DFT results

Calculations on a Ga atom (neighbours O at 1.83, 1.85, 1.87 and 1.87 Å; nearest metal Ga at 2.88 Å) in a-Ga-Zn-O (cation ratio Ga:Zn = 2:1) (defect-free quenched configuration #4) with r²SCAN ΔSCF (remark: not checked against measurements; a learned potential made the glass) yield a Ga 2p binding energy relative to the average for gallium in the defect-free film of 0.30 eV.